{"compound": "baddeleyite (zirconium(IV) oxide)", "system": "Cl_O-Ta_Zr pair, charge 0, spin 1, on the O site with 3 Zr at a mean 2.09 Å, about C1 symmetry, nucleus: Ta with 6 O at 2.10 to 2.22 Å and 1 Cl at 2.36 Å, part of the defect and with the most spin", "method": "DD-PBE0 on HSE06 geometries", "Voronoi spin population of the atom [electrons]": 1.177}
{"compound": "uncovered, distorted (100) face of TaN in its cubic phase", "system": "C atom (in CH3; bonded to 3 H, and to Ta of the surface) of reacted CH3F (split into CH3 (on Ta) and F (on Ta)), coverage 0.65 per nm²", "method": "RPBE ΔSCF on r²SCAN+rVV10 geometries", "remark": "its lab check passed, but had no case like this; the thin slab distorts; the surface is metastable, as it has a lower form; the slab is probably too thin, so it may be 0.4 eV off; other products may be lower", "C 1s core-level binding energy (CLBE, Fermi-level reference, aligned to one measured peak) [eV]": 283.18}
{"compound": "amorphous In-Zn oxide (In:Zn = 1:1)", "system": "In atom (bonded to 5 O at 2.02 to 2.29 Å), defect-free, quenched sample 5", "method": "LAK on r²SCAN geometries", "remark": "such values missed their lab check, which had only other elements; a learned potential made the glass", "¹¹⁵In quadrupolar coupling constant C_Q [MHz]": -294}
{"compound": "amorphous mixed oxide of indium, gallium and zinc in the atomic proportions 2:1:1", "system": "O atom (of a hydroxyl; neighbours Ga at 1.88 Å (which has 4 O), Ga at 1.92 Å (5 O); H at 0.981 Å; 0.98 Å from the defect) at interstitial H (charge +1; as a hydroxyl; nearest metals Ga at 2.4 Å, Ga at 2.6 Å, Ga at 2.8 Å, In at 3.1 Å and Zn at 3.1 Å), 1 eV broadening, energy scale calibrated to ZnO's measured peak", "method": "LAK with a full core hole on r²SCAN geometries", "remark": "not checked against measurements; a learned potential made the glass", "O K-edge XAS peak cross-section (1st of 2 peaks) [Mb]": 1.57, "O K-edge XANES peak height (absolute cross section, 2nd of 2 peaks) [Mb]": 0.67}